Compound, Case, Theory, Remark, E_des of the etch product [eV]
"fluorinated monoclinic HfO2(-111), with 18.3 F per nm²", "reaction Hf(hfac)3* + F* → Hf vacancy + HfF(hfac)3(g) at a top Hf atom (originally bonded to 6 F; already out on the surface, 6.3 Å from its lattice site), in a rebuilt form of the surface, 1.31 nm² cell", HSE06-D3(BJ)//r2SCAN+rVV10, "not checked against measurements; crowded by its periodic images; the surface has many rebuilt forms, and lower ones may exist; the surface is metastable, as it has a lower form", 2.58
α-AlF3(01-12) at the hexacoordinated surface site, "reaction Al(CO)2* + 3 F* → Al vacancy + AlF3(CO)2(g) at a top Al atom (originally bonded to 6 F), periodic surface cell, 1.92 nm² in area", RPBE//r2SCAN+rVV10, not checked against measurements; a state may be metastable, 0.19